DFT-r2SCAN gives Zr2CN (P63/mmc) a shear modulus of 123 GPa and an elastic modulus (E) of 314 GPa.